Computed values

[HSE06@PBE] o-hafnium dioxide(100) (space group Pca2_1), film thickness 10.4 Å: theoretical E_gap = 6.0 eV [experimental value: bulk HfO2 (phase not stated): band gap = 5.9 eV]
[GGA-PBEsol] Ti4CN3 (space group P4/mmm), (110) surface, 8.5 Å film: E_vac − E_F = 3.2 eV
[LDA] C49 titanium disilicide(001) (space group Cmcm), film thickness 3.5 Å: E_vac − E_F = 4.5 eV [experimental value: TiSi2 (Fddd): work function = 3.95 eV]
[r²SCAN] ScInN2 (space group P4/mmm): Debye temperature Θ_D from the average sound velocity = 636.6 K
[PBE+D3] B4N3P (space group R-3m), sheet, 1L nanosheet (remark: doubtful): electron affinity = 2.7 eV
[MACE-MPA-0 (machine-learned potential)] TiCoNiAl(110) (space group P4mm), film thickness 6.3 Å: surface formation energy = 1.7 J m-2
[GGA-PBE] NbW2CrP2 (space group P4mm), neutral Cr-on-Nb antisite, 24-atom supercell: average nearest-neighbor outward relaxation at the defect site = -0.040 Å, maximum displacement of a host atom from its unrelaxed position = 0.091 Å
[GGA-PBEsol] iron diantimonide, (010) film, ~13 Å thick, outermost Sb replaced by Sn (remark: doubtful): spin polarisation of the electronic states near the Fermi level = 7.75 %
[HSE06@PBE] corundum-type indium sesquioxide(0001), film thickness 4.8 Å: electron affinity = 4.1 eV [experimental value: In2O3 (Ia-3): electron affinity = 4.3 eV]
[PET-OMat-S (machine-learned potential)] MgCo6Si2Ge4 (space group P-6m2): volume per atom = 13 Å³/atom
[PET-OMat-S (machine-learned potential)] Ni3Fe(100) (space group I4/mmm), film thickness 5.2 Å: surface formation energy = 2.5 J m-2
[GGA-PBEsol] SnGe2 (space group P3m1), Mn on the Sn site (site 2 of 2), 1/8 substitution: electronic density of states near the Fermi level (within about 0.4 eV) = 0.202 states/eV per atom, spin polarisation of the electronic states near the Fermi level = 28.32 %, net spin magnetisation per cell = 3.498 μB, largest atomic spin magnetic moment = 3.171 μB
[PBE+D3(BJ)] antimony(III) selenide (space group Pnma), sheet, 2L: cleavage energy E_cl = 0.5 J m-2
[GGA-PBE] ordered In0.5Ga0.5AlO3 (space group Cm): volume per atom = 11 Å³/atom
[PW91] Mg2AsI (space group R3m): theoretical smallest valence-to-conduction band gap at the same k-point = 0.732 eV
[GGA-PBEsol] NaLi3Cu4O4 (space group Imm2): arithmetic mean of the Voigt and Reuss shear moduli = 29.25 GPa, VRH Young's modulus = 76.24 GPa, maximum zone-centre phonon frequency ω_max of the modelled cell = 631.8 cm-1, E_mix (ref. LiCuO and NaCuO, both I4/mmm) = 46.44 meV/atom, ν_VRH = 0.303, polycrystalline longitudinal elastic wave velocity v_l = 5.047 km s⁻¹
[RPBE] ordered Zr0.5Ti0.5N (space group R-3m), Nb on the Zr site, 1/7 substitution: electronic density of states near the Fermi level (within about 0.4 eV) = 0.386 states/eV per atom
[r²SCAN] ordered Hg0.5Zn0.5S(10-10) (space group P6_3mc), film thickness 6.8 Å: electron affinity = 4.4 eV
[r²SCAN] Cs3RbF4 (space group Pm-3m), neutral F vacancy (next to 4 Cs and 2 Rb), 32-atom cell: net spin magnetisation per cell = 1 μB, largest atomic spin magnetic moment = 0.022 μB
[GGA-PBE] ScGaAlN3 (space group P3m1), Cd on the Ga site (site 2 of 2), 1/6 substitution: ΔE_sub = 3.4 eV
[PBE+D3(BJ)] ordered Hf0.6Zr0.4S2 (space group P-3m1), neutral S vacancy (site 2 of 5), 45-atom supercell, referenced to the pure elements: E_f = 3.6 eV
[optB86b-vdW] InAlP2 (space group P-4m2), (100) surface, 18.0 Å film: electron affinity = 4.3 eV
[optB88-vdW] AgGa4 (space group Ccce): electronic density of states near the Fermi level (within about 0.4 eV) = 0.347 states/eV per atom
[PBE0] SnMgO2 (space group P21/m), neutral Sn interstitial, 32-atom cell: theoretical ε(lowest unoccupied) − ε(highest occupied) = 1.262 eV